Calculated properties

TiNb2TaC4 [P2/m], neutral Ta-on-Nb antisite (site 2 of 2), 32-atom cell by PBEsol -> density of states within about 0.4 eV of the Fermi energy 0.328 states/eV per atom
Hf3WAl2C2 [P3m1] by PBE -> density of states within about 0.4 eV of the Fermi energy 0.353 states/eV per atom